{"compound": "anti-K2NiF4-type Ca4Sb2O", "method": "hybrid DFT (HSE06)", "calculated band gap [eV]": 1.5}
{"compound": "tetragonal SnClF", "space_group": "P4/nmm, no. 129", "method": "hybrid DFT (HSE06)", "calculated band gap [eV]": 3.2}
{"compound": "Ba2MgUO6", "space_group": "Fm-3m", "method": "DD-r²SCANH with spin-orbit coupling", "calculated band gap [eV]": 4.6}
{"compound": "LiAlH4", "space_group": "P21/c", "method": "PBE0", "calculated band gap [eV]": 5.4}
{"compound": "simple cubic Bi", "method": "DFT (r2SCAN)", "calculated band gap [eV]": 0.0, "measured": "Bi (phase not stated): band gap 0.8 eV (monolayer, planar honeycomb bonded to SiC(0001), topologically nontrivial gap)"}
{"compound": "tetragonal RaGaReN4", "space_group": "I-4, no. 82", "method": "DFT (r2SCAN)", "calculated band gap [eV]": 2.4}
{"compound": "trigonal Zn2P2Se6", "space_group": "P-31m, no. 162", "method": "DD-RSH-CAM with spin-orbit coupling", "calculated band gap [eV]": 2.4}
{"compound": "monoclinic CuGa2Si2As5", "space_group": "C2, no. 5", "method": "hybrid DFT (HSE06)", "calculated band gap [eV]": 1.4}
{"compound": "normal spinel Mg2SnO4", "space_group": "Fd-3m", "method": "DD-r²SCANH with spin-orbit coupling", "calculated band gap [eV]": 5.2}
{"compound": "rhombohedral Tl4OF2", "space_group": "R-3m, no. 166", "method": "hybrid DFT (HSE06)", "calculated band gap [eV]": 0.1}
{"compound": "wolframite-type ScTaO4", "space_group": "P2/c", "method": "an optimally tuned hybrid with spin-orbit coupling", "calculated band gap [eV]": 6.4}
{"compound": "zinc-blende AlAs", "space_group": "F-43m, no. 216", "method": "DFT (r2SCAN)", "calculated band gap [eV]": 1.8, "measured": "band gap 2.2 eV (zinc blende, 300 K)"}